Computed values

Formula, Case, Functional, Remark, Result
β-Si3N4(0001) with a mixed termination of 6.0 NH2 nm⁻² and 6.0 NH nm⁻², "etch step (*N)2(*NH)SiF + HF(g) → (*N)2SiF2···*NH2 (HF adding across the Si-N back bond (to *NH); biaxially strained by +2%), 1.56 nm² supercell", transition-state theory on HSE06-D3(BJ)//r2SCAN+rVV10, r2SCAN+rVV10 missed its lab check on barriers; a higher saddle may lie on the way, "log10 of the rate constant of crossing the barrier in s⁻¹ (from the adsorbed state, 25 °C) -11.9; log10 of the rate constant of crossing the barrier in s⁻¹ (from the adsorbed state, 250 °C) -1.5; log10 of the rate constant of crossing the barrier in s⁻¹ (from the adsorbed state, 600 °C) 4.1"
α-cristobalite SiO2(101) with 4.9 single silanols per nm², "reaction Al-O-H* + ZrCl4 → Al-O-ZrCl3* + HCl (next cycle's ligand exchange; following O-H* + AlMe3 → O-AlMe2* + CH4 and then O-AlMe2* + H2O → O-AlMe(OH)* + CH4 and then O-AlMe(OH)* + H2O → O-Al(OH)2* + CH4; the grafted Al is bonded to one O and one OH of the surface), 1.63 nm² cell", transition-state theory on RPBE//r2SCAN+rVV10, r2SCAN+rVV10 missed its lab check on barriers; the starting surface has a lower form, "log10 of the rate constant of crossing the barrier in s⁻¹ (from the adsorbed state, 100 °C) 3.3; log10 of the rate constant of crossing the barrier in s⁻¹ (from the adsorbed state, 200 °C) 5.4; log10 of the rate constant of crossing the barrier in s⁻¹ (from the adsorbed state, 300 °C) 6.7; log10 of the rate constant of crossing the barrier in s⁻¹ (from the adsorbed state, 400 °C) 7.6"